orthorhombic FO₃RbS (Pnma, no. 62); r2SCAN; VB1–VB2 splitting 0.00 eV